compound & system & method & remark & shortest bond length Hf-O [Å] & longest bond length Hf-O [Å] & bond length Hf-Cl (to the adsorbate) [Å] \\
\hline
clean m-HfO$_2$(001) & surface Hf atom (bonded to 6 O, and to Cl of the adsorbate; 1.0 Å below the adsorbate-free surface's top heavy atom) beside reacted MoO2Cl2 (split into ClMoO2 (on Hf and O) and Cl (on Hf)), at a coverage of 0.95/nm² & r2SCAN+rVV10 & the surface is metastable, as it has a lower form; other products may be lower & 1.96 & 2.26 & 2.55 \\